PtCu2Y2Ba3O10 in C2/m, temperature: 300, grain: 50 by r2SCAN+U (remark: without scattering by spins) -> largest eigenvalue of κ_lat (r2SCAN+U, phonon BTE, T = 300 K) 4.09 W m⁻¹ K⁻¹, κ_l,avg (300 K, isotopically pure, BTE, r²SCAN+U) 3.60 W m⁻¹ K⁻¹, BTE-calculated LTC along the a axis at 300 K using r2SCAN+U 3.36 W m⁻¹ K⁻¹, lattice thermal conductivity along the b axis at 300 K (BTE, r2SCAN+U) 3.88 W m⁻¹ K⁻¹, phonon thermal conductivity in the c direction at 300 K from the BTE with r2SCAN+U force constants 3.84 W m⁻¹ K⁻¹
TmTa3C4 in Cmmm by DFT-r2SCAN -> intermediate-to-maximum principal plasma frequency ratio 0.98, α_sol (flat surface) 45 %, visible light transmission (VLT) at 200 nm film thickness 0.00 %, −Re(ε)/Im(ε) at a wavelength of 555 nm 0.00, reflectivity at 555 nm 30 %, ΔR between polarizations at 555 nm 4 points
NiTeO3 in Pnma by r2SCAN+U -> D_calc 6.63 g/cm³, E_compound − E_competing phases 44 meV atom⁻¹
NaGeTaO5 in C2/c by DFT-r2SCAN -> mean refractive index change per unit pressure 3.07 10⁻³ per GPa, largest stress-optical coefficient 10.28 per TPa, maximum acousto-optic figure of merit M_2 for longitudinal waves 3.30 10⁻¹⁵ s³/kg, largest Brillouin scattering figure of merit n⁷p²/ρv 106.8 10⁻⁹ m² s/kg
In7Ca in Fm-3m by DFT-PBEsol -> logarithmically averaged phonon energy ħω_log 7.0 meV, intrinsic London penetration depth 36 nm, clean-limit coherence length 221 nm, superconducting gap variation over the Fermi surface 24 %, λ⟨ω²⟩ 68 meV²
(302) CaFe2O4-type La2BaO4 surface by r2SCAN+rVV10 -> surface energy per unit area 0.97 J/m2
LiBC in P63/mmc by phonons at Γ and the response to a field (r2SCAN+rVV10) -> ε_static as supplied to AMSET 15.1, effective polar optical phonon energy ħω_po 71 meV
KTa2Te4 in Pmm2 by r2SCAN+rVV10 -> bulk modulus B 35 GPa